{"compound": "cubic ZnS(110)/perovskite GdScO3(100)", "method": "r2SCAN+rVV10", "interface separation energy [J/m2]": 1.28, "closest atomic contact across the interface [angstrom]": 1.97, "dipole potential step across the interface [eV]": 1.32}
{"compound": "Cmcm YGe(010) on Ibam Ti6Ge5(011)", "method": "r2SCAN+rVV10", "interface separation energy [J/m2]": 2.41, "closest atomic contact across the interface [angstrom]": 2.50, "contact potential [eV]": 0.57}
{"compound": "P4/mmm MnPt(110) on P21/m MoTe2(001)", "method": "r2SCAN+rVV10", "interface separation energy [J/m2]": 1.31, "closest atomic contact across the interface [angstrom]": 2.62, "contact potential [eV]": -0.25}
{"compound": "Os(0001) on B-terminated VB2(0001)", "method": "r2SCAN+rVV10", "work of interfacial separation per unit area [J/m2]": 4.56, "adhesion work (no more than twice the surface energy of the metal) [J/m2]": 4.56, "Young's contact angle [degrees]": 75, "vertical distance across the interface [angstrom]": 1.96}
{"compound": "Rh(001) on MoN-terminated MoN(11−20)", "method": "r2SCAN+rVV10", "work of interfacial separation per unit area [J/m2]": 4.34, "adhesion work (no more than twice the surface energy of the metal) [J/m2]": 4.34, "Young's contact angle [degrees]": 66, "vertical distance across the interface [angstrom]": 1.91}
{"compound": "Fm-3m Pd(100) on Pm-3m LaPd3(100)", "method": "r2SCAN+rVV10", "interface separation energy [J/m2]": 3.41, "closest atomic contact across the interface [angstrom]": 2.58, "contact potential [eV]": 2.10}
{"compound": "β-Mo2N(001)/pyrite-type PdSb2(100)", "method": "r2SCAN+rVV10", "interface separation energy [J/m2]": 1.76, "closest atomic contact across the interface [angstrom]": 2.68, "contact potential [eV]": -0.83}
{"compound": "cubic Ti2C(100)/rhombohedral Ni3Se2(10-11)", "method": "r2SCAN+rVV10", "interface separation energy [J/m2]": 2.55, "closest atomic contact across the interface [angstrom]": 1.95, "contact potential [eV]": -0.63}
{"compound": "Sn(100) on tetragonal zirconia-structured ZrO2(101)", "method": "r2SCAN+rVV10", "remark": "this method failed a lab check: a work of adhesion's change between two substrates", "work of interfacial separation per unit area [J/m2]": 0.53, "adhesion work (no more than twice the surface energy of the metal) [J/m2]": 0.53, "Young's contact angle [degrees]": 97}
{"compound": "Y(0001) on Ti2N(111)", "method": "r2SCAN+rVV10", "work of interfacial separation per unit area [J/m2]": 2.35, "adhesion work (no more than twice the surface energy of the metal) [J/m2]": 2.35, "Young's contact angle [degrees]": 19, "vertical distance across the interface [angstrom]": 2.32}
{"compound": "Cd(0001) on Li2O(110)", "method": "r2SCAN+rVV10", "remark": "this method failed a lab check: a work of adhesion's change between two substrates", "work of interfacial separation per unit area [J/m2]": 0.75, "adhesion work (no more than twice the surface energy of the metal) [J/m2]": 0.75, "Young's contact angle [degrees]": 51}
{"compound": "F-43m TaRuSb(110) on I-42m Cu2HgGeS4(110)", "method": "r2SCAN+rVV10", "interface separation energy [J/m2]": 2.15, "closest atomic contact across the interface [angstrom]": 2.37, "dipole potential step across the interface [eV]": -1.28}
{"compound": "cubic Li2S(111)/orthorhombic Al2TiO5(010)", "method": "r2SCAN+rVV10", "interface separation energy [J/m2]": 0.44, "closest atomic contact across the interface [angstrom]": 1.96, "dipole potential step across the interface [eV]": -0.30}
{"compound": "Mo(110) on CaMoO4(112)", "method": "r2SCAN+rVV10", "remark": "this method failed a lab check: a work of adhesion's change between two substrates", "work of interfacial separation per unit area [J/m2]": 1.41, "adhesion work (no more than twice the surface energy of the metal) [J/m2]": 1.41, "Young's contact angle [degrees]": 125}
{"compound": "P-3m1 SnS2(0001) on P21/m PbTi3O7(001)", "method": "r2SCAN+rVV10", "interface separation energy [J/m2]": 0.48, "closest atomic contact across the interface [angstrom]": 2.72, "dipole potential step across the interface [eV]": -0.66}
{"compound": "hexagonal BeO(0001)A/perovskite GdGaO3(110)", "method": "r2SCAN+rVV10", "interface separation energy [J/m2]": 2.10, "closest atomic contact across the interface [angstrom]": 1.63, "dipole potential step across the interface [eV]": 0.93}
{"compound": "orthorhombic CaTiO3(001)/cubic Si(110)", "method": "r2SCAN+rVV10", "interface separation energy [J/m2]": 1.78, "closest atomic contact across the interface [angstrom]": 1.73, "dipole potential step across the interface [eV]": -1.75}
{"compound": "hexagonal NaO(10-10)/orthorhombic YF3(010)", "method": "r2SCAN+rVV10", "interface separation energy [J/m2]": 1.65, "closest atomic contact across the interface [angstrom]": 2.19, "dipole potential step across the interface [eV]": -1.71}
{"compound": "CsCl-type SmRh(110)/cubic AlAs(110)", "method": "r2SCAN+rVV10", "remark": "this method failed a lab check: work of separation", "interface separation energy [J/m2]": 1.88}
{"compound": "hcp Tl(0001)/hexagonal AlB2(0001)", "method": "r2SCAN+rVV10", "interface separation energy [J/m2]": 1.50, "closest atomic contact across the interface [angstrom]": 2.56, "contact potential [eV]": -2.43}
{"compound": "cubic ScAl3(111)/tetragonal BaCu2O2(100)", "method": "r2SCAN+rVV10", "remark": "this method failed a lab check: work of separation", "interface separation energy [J/m2]": 1.53}
{"compound": "Zn(0001) on LiTaO3(10−10) (lithium niobate structure)", "method": "r2SCAN+rVV10", "remark": "this method failed a lab check: a work of adhesion's change between two substrates", "work of interfacial separation per unit area [J/m2]": 0.38, "adhesion work (no more than twice the surface energy of the metal) [J/m2]": 0.38, "Young's contact angle [degrees]": 110}
{"compound": "orthorhombic PbBr2(001)/rhombohedral In6WO12(0001)", "method": "r2SCAN+rVV10", "interface separation energy [J/m2]": 0.50, "closest atomic contact across the interface [angstrom]": 2.42, "dipole potential step across the interface [eV]": -0.27}
{"compound": "α-Ti3AlC2(0001)/trigonal Tm2O2S(0001)", "method": "r2SCAN+rVV10", "remark": "this method failed a lab check: work of separation", "interface separation energy [J/m2]": 1.55}